Calculated properties

With r2SCAN, we obtain for MgGa2SiN4 (space group I-42m) a c13 of 158.5 GPa, a c33 of 249.6 GPa, a c44 of 170.4 GPa, a VRH Poisson's ratio of 0.259, a polycrystalline longitudinal sound velocity of 8.564 km s⁻¹ and a transverse elastic wave velocity in the polycrystal of 4.882 km s⁻¹.
With HSE12s, we obtain for cubic SnCuPtSc (space group F-43m, No. 216) a DOS near EF (about ±0.2 eV) of 0.225 states/eV per atom and an average Fermi velocity of 6.228 10⁵ m/s.